| Compound | Case | Theory | Remark | Vacancy-hop activation energy relative to Cu self-diffusion (migration barrier difference minus binding energy) [eV] |
|---|---|---|---|---|
| Ag substituting for Cu in amorphous Cu50Zr50 | mean over sites | RPBE on r²SCAN geometries | the same calculation in r2SCAN missed its lab check; a learned potential made the glass; only 1 site gave a value; sites were chosen for an easy hop of the host's atom | -0.23 |
| Ag substituting for Cu in amorphous Cu50Ta50 | mean over sites | PBEsol on r²SCAN geometries | the same calculation in r2SCAN missed its lab check; a learned potential made the glass; only 2 sites gave a value; sites were chosen for an easy hop of the host's atom | -0.33 |
| Rh substituting for Cu in amorphous Cu50Ta50 | mean over sites | RPBE on r²SCAN geometries | the same calculation in r2SCAN missed its lab check; a learned potential made the glass; only 2 sites gave a value; sites were chosen for an easy hop of the host's atom | 0.04 |
| Al substituting for Cu in amorphous Cu50Zr50 | mean over sites | PBEsol on r²SCAN geometries | the same calculation in r2SCAN missed its lab check; a learned potential made the glass; some hops end in hardly any well; only 1 site gave a value; sites were chosen for an easy hop of the host's atom | -0.45 |